Computed values

lutetium palladium arsenide LuPd₅As [P4/mmm] by r²SCAN → interband ε2 at 0.5 eV 11, interband ε2 at 0.75 eV 14, interband ε2 at 1 eV 19, interband ε2 at 1.25 eV 27, interband ε2 at 1.5 eV 38, interband ε2 at 2 eV 30
Ce3Ru4Al12 [P63/mmc] by r²SCAN → interband ε2 at 3 eV 14, interband ε2 at 5 eV 11